| Formula | Space group | System | Functional | Heat of formation [eV per atom] |
|---|---|---|---|---|
| In5LuP6S24 | P-4 | without spin polarization | r2SCAN+rVV10 | -0.6 |
| ThHgAsP | P3m1 | - | DFT-HSE06 | -0.7 |